First-principles data

Within CCSD(T)//ωB97X-D3(BJ), the gas-phase ion-pair formation e⁻ + AsCl2(SMe) → AsCl2⁺ + SMe⁻ + e⁻ (remark: not checked against measurements) is found to have a thermochemical threshold at 0 K of 9.30 eV.

a Si dangling bond with two Ge back bonds and one O back bond near the interface between a HfO$_{2}$/SiO$_{2}$ stack and Si$_{0.75}$Ge$_{0.25}$(001) strained to the Si lattice constant (0.4 Å into the Si0.75Ge0.25 from interface 4, the lower (001) face of Si0.75Ge0.25 against SiO2, total charge 0, reaction: Si-H + HF → Si-F + H2) was studied in HSE06 (remark: one path at one site in one model; the molecule starts bonded to another atom; an end point may not be fully relaxed; not checked against measurements), where its E$_{TS}$ − E$_{IS}$ equals 1.90 eV.

Within r2SCAN, interstitial O in hexagonal La2O3 in P-3m1 (charge -2, atom: O with 6 La at 2.58 to 2.60 Å and 8 O at 2.65 to 3.07 Å, part of the defect) is found to have an O Bader charge q (ground state) of -1.34 e.

YCu2Ge2 in I4/mmm (r2SCAN structure) was studied in r2SCAN, where its average Fermi velocity equals 8.37 ×10⁵ m/s.

An O atom (bonded to 2 In and 1 Ga at 1.87 to 2.19 Å) in a-InGaO (In:Ga = 1:1) (sample 3, generated by quenching, no defect introduced) was studied in LAK on r2SCAN geometries (remark: such values missed their lab check; a learned potential made the glass), where its ¹⁷O quadrupole coupling C_Q (eQV_zz/h) equals 5.69 MHz.

The removal of one surface atom as AlF(g) on initially unpassivated aluminum (111) surface with fluorine adsorbed to an areal density of 1.2 atoms/nm² (0.83 nm² slab cell) was studied in RPBE//r2SCAN+rVV10 (remark: not checked against measurements; an upper bound), where its removal energy at the easiest site found, with any ligands taken from the surface equals 1.78 eV.

Within r2SCAN-D4//PBE0-D3(BJ), gaseous [VH4]2 (remark: a species has a lower, rearranged form) is found to have an open-shell broken-symmetry singlet energy relative to the triplet of 43.7 kJ mol⁻¹.

A W$_\text{In}$ center in cubic InP in F$\bar{4}$3m, no. 216 (1 × 10^20 defects per cm^3, each with charge +1 and 2 unpaired electrons, no phonon scattering by free carriers) was studied in PBEsol (partly with r2SCAN force constants) + T-matrix and Boltzmann transport (remark: the same calculation in r2SCAN missed its lab check on dopants that give free carriers; the defect's scattering is probably a little low; leaves out scattering by the defect's spin or reorientation), where its lattice thermal conductivity κ$_{L}$ at 200 K equals 37.8 W m-1 K-1, its lattice thermal conductivity κ$_{L}$ at 400 K equals 20.4 W m-1 K-1 and its lattice thermal conductivity κ$_{L}$ at 600 K equals 13.4 W m-1 K-1.